Computed values

According to PBEsol at r2SCAN's lattice, a H–N defect pair (Hᵢ–N_O) in rutile germanium(IV) oxide (charge +1, Cs symmetry) has a d(H–O) at the defect of 1.014 Å, a H···O distance from the defect H atom to the nearest acceptor it points toward of 1.814 Å and an average distance between the defect N atom and 3 neighboring Ge atoms of 1.902 Å.